Computed values

Q: What does HSE06 give for a rhodium-for-aluminum substitution in corundum (Al2O3) (charge -1, spin 1/2, about C1 symmetry, nucleus: Al with 6 O at 1.82 to 2.03 Å, 2.76 Å from the atom with the most spin) (remark: the isotropic part lacks core polarization)?
A: The smallest-magnitude principal value of the ²⁷Al hyperfine tensor is -3.09 MHz, the ²⁷Al principal hyperfine constant A_ii (middle in magnitude) is -5.16 MHz and the principal ²⁷Al hyperfine coupling of largest magnitude is -5.40 MHz.

Task: estimate the PBEsol ΔSCF on r2SCAN+rVV10 geometries result for a surface O atom (bonded to Si, and to Ga of the adsorbate; 0.3 Å below the adsorbate-free surface's top heavy atom) beside the adsorbed product of the step O-GaMe2* + O3 → O-GaMe(OOOMe)* (earlier: GaMe3 binds at O-H and loses Me as CH4) on silanol-terminated SiO2 (α-cristobalite, (101) face) with 4.9 single ≡Si–OH sites per nm² (surface coverage 0.61 nm⁻²) (remark: its lab check passed, but had no case like this; the product may have lower forms).
Answer: binding energy E_b of the oxygen 1s level with respect to the vacuum level of the surface without adsorbates (calibrated to one measured line) 536.66 eV and XPS chemical shift of O 1s from the substrate component -1.29 eV

Task: estimate the rev-vdW-DF2 result for an ordered monolayer of the silanetriol C7H10O3Si (O-H* + R-Si(OH)3 → O-Si(OH)2R* + H2O, R = benzyl) on β-Si3N4(0001) (6.0 OH/nm², 6.0 NH/nm²) (remark: this kind of calculation missed its lab check; the silanes aren't cross-linked).
Answer: grafting density that minimizes the energy per molecule (candidates 2 and 4) 2.00 molecules/nm²

Q: What does DD-RSH-CAM give for a titanium-for-indium substitution in cubic ordered In0.25Al0.75P in P-43m, No. 215 (alloy with an ordered atomic arrangement) (remark: this method missed its lab check)?
A: The highest stable charge state is 1 e and the lower limit of the stable charge states is -1 e.

Q: What does r²SCAN give for a Zn atom (with a share of the trapped electrons; neighbours O at 1.96, 2.21 and 2.31 Å; nearest metal Zn at 2.53 Å; 1.57 Å from the defect) at an O vacancy with one H 3.4 Å away (charge -1; as H on metal; the missing O was bonded to 2 Ga and 2 Zn; the metals nearest to the vacant site are Zn at 1.3 Å, Zn at 1.6 Å, Ga at 2.3 Å, In at 2.8 Å and Ga at 3.2 Å) in amorphous phase of InGaZnO4 (3 K/ps quench) (remark: not checked against measurements; a learned potential made the glass; it may ionize in a larger cell; metals trap two of the electrons, and in HSE06 such forms are almost never as stable as charge +1; without the cell's charged background, about 0.2 eV higher per unit of positive charge; with the core hole its sign may differ)?
A: The Zn 1s binding energy shift in the initial-state approximation, relative to the Zn mean in the pristine film is 0.47 eV and the Zn 1s BE shift (initial state only, same atom, defective minus pristine) is 0.23 eV.

Q: What does r2SCAN on r2SCAN+rVV10 geometries give for a surface F atom (bonded to Si, and to Al of the adsorbate; 0.1 Å above the adsorbate-free surface's top heavy atom) beside reacted AlEt3 (split into C4H10AlF (with F from the slab, on F) and C2H5 (on Si)) on Si(100)-(2×1), with one F on each dimer atom (coverage 0.85 per nm²) (remark: other products may be lower)?
A: The Bader charge on F in the ground state is -0.90 e and the atoms-in-molecules (AIM) charge on F with the core vacancy present and its charge counted is -0.12 e.

Task: estimate the r²SCAN result for interstitial Co in cubic Sc2O3 in Ia-3 (remark: a lower state may be missing).
Answer: number of unpaired electrons (q = -3) 0.0, μ_Co in the PAW sphere at defect charge state q = +4 0.93 Bohr magnetons, μ_Co in the PAW sphere at defect charge state q = +2 2.54 Bohr magnetons, μ_Co in the PAW sphere at defect charge state q = +1 1.88 Bohr magnetons and μ_Co in the PAW sphere at defect charge state q = -2 -0.19 Bohr magnetons

Q: What does r2SCAN+rVV10//rev-vdW-DF2 give for the reaction Si3H8* → SiH3SiH2* + SiH3* on Si-terminated TaSi2(10-12) precovered with 7.9 CH3 per nm² (simulation cell of 1.53 nm² in the surface plane) (remark: the same calculation in rev-vdW-DF2 missed its lab check on clean surfaces' barriers; the surface itself rearranges; the layer rearranges into a lower form than its reference; an adsorbed state may be short-lived; it may split as it lands; the layer has a lower arrangement that the search missed; counts from the reactant's rearranged layer; the top may be too high, as its layer is in a higher form than the reactant's; further bonds break past the saddle)?
A: The activation energy from the adsorbed reactant is 1.10 eV.

Task: estimate the r2SCAN + one-dimensional multiphonon theory with HSE06 coupling result for the complex formed by a sulfur-for-oxygen substitution and a hydrogen interstitial in monoclinic HfO2 in P21/c, No. 14 (3-fold Hf-coordinated O site, mean distance 2.08 Å, total magnetic moment 0 μB for q = +3 and 1 μB for q = +2) (remark: it has rearranged away from the named sites; one charge is never the lowest (negative U); from an extrapolated curve; other routes probably dominate; such values missed their lab check badly, and real capture can be far faster).
Answer: electron capture cross section by direct multiphonon emission at 300 K for the defect in charge state +3 4.3e-16 cm²

Q: What does ωB97M-V/SMD//B3LYP-D4 give for the aqueous reaction of the OH⁻ ion with HfF3-NH2 (a model cluster for the oxidised surface of hafnium nitride) that breaks the Hf–N bond (hydrolysis in 1 M etchant with 3 extra explicit solvent waters) (remark: this method missed its lab check; includes the metal's uptake of water; the metal may hold too few waters)?
A: The E_elec(RC) rel. to isolated reactants is -279.6 kJ/mol, the electronic activation energy ΔE‡ for breaking the Hf–N bond, referenced to infinitely separated reactants is -239.2 kJ/mol and the electronic energy of the post-reaction complex with respect to the separated reactants is -273.4 kJ/mol.

Task: estimate the r2SCAN molecular dynamics result for the recoil ejection of In from the surface of InP(110) surface without adsorbates (In atom 0.64 Å below the topmost atom, with 3 In-P bonds to the surface, 6.812 eV recoil along the outward surface normal, 1.47 nm² cell, 0 K, single trajectory).
Answer: attractive force drawing In back to the surface after 139.29 fs 1.00 eV/Å, attractive force drawing In back to the surface after 168.51 fs 0.96 eV/Å, attractive force drawing In back to the surface after 197.73 fs 0.78 eV/Å and attractive force drawing In back to the surface after 235.29 fs 0.37 eV/Å

Task: estimate the r²SCAN result for Al on Si's site next to interstitial O in 4H-SiC in P63mc (4H polytype, charge +1, on the Si site with 4 C at 1.88 to 1.89 Å and the C site with 4 Si at 1.88 to 1.90 Å, atom: Al with 1 O at 1.91 Å and 3 C at 1.91 to 1.97 Å, part of the defect).
Answer: ground-state Bader charge of Al 2.31 e

Q: What does HSE06 give for substitutional C on the Si site near the SiO2/4H-SiC(1-100) interface (4H-SiC, 0.3 Å in from interface 2, bonding 3 C + 1 O) (remark: one site in one model; includes a wider rearrangement of the stack; this method missed its lab check)?
A: The effective correlation energy U (negative for negative-U behavior), charge state +1 is -0.76 eV.

Task: estimate the r2SCAN+rVV10 on rev-vdW-DF2 geometries result for an ordered monolayer of the carboxylic acid C5H10O2 (R-COOH → RCOO* + ½ H2, R = butyl) on uncoated W2N(001) in the tetragonal β-Mo2N structure type (areal density 5.46 nm⁻², 1-molecule supercell) (remark: not checked against measurements).
Answer: bare-surface work function Φ_0 3.92 eV

Q: What does r2SCAN+rVV10 give for the Mo/o-ZrO2/Mo stack in short circuit ((001)-oriented Pca2_1 film, (110)-oriented metal) (8 cation planes thick, bcc Mo strained to fit the film, abrupt single-domain model, polarization counted from cubic fluorite, with 1/2 F added for each outermost cation at its top interface, polarized away from the top interface) (remark: not checked against measurements)?
A: The electric field across the film thickness (negative when opposing the polarisation) is -0.2 MV/cm.

Q: What does ωB97X-D3(BJ) give for the gas-phase ligand exchange Ti(CH3)2F2 + Al(CH3)3 → Ti(CH3)3F + Al(CH3)2F?
A: The newly formed Ti–C bond distance in product 1 is 2.05 Å, the Ti-C Mayer BO (bond formed, product 1) is 1.10, the q_Hirshfeld(Ti) in product 1 is 0.61 e, the Al–F internuclear separation for the new bond in the second-listed product is 1.67 Å, the Mayer's bond order for the new aluminum-fluorine bond in the second-listed product is 1.06 and the Hirshfeld charge on Al in the second product is 0.65 e.